First-principles data

PBEsol+U+SOC predicts that Pb4 S1 Se2 Te1 (P4̄m2) has a cell volume per atom of 39.5 Å³ per atom.

HSE06 gives Ag1 Al3 Ti2 (Cmmm) a cell volume per atom of 16.1 Å³ per atom.